compound  space group  case  functional  remark  carbon-13 contact hyperfine coupling [MHz]  dipolar part of the ¹³C hyperfine interaction, (A∥ − A_iso)/2 [MHz]
4H-SiC  P63mc  Sc on Si's site next to interstitial C, 4H polytype, charge 0, spin 1/2, on the quasi-cubic site of Si, about Cs symmetry, nucleus: C with 4 Si at 1.87 to 1.89 Å, 3.01 Å from the atom with the most spin, mean of 2 alike  r²SCAN on HSE06 geometries  in a test radical the isotropic part was over 25% off the all-electron value  16.6  2.09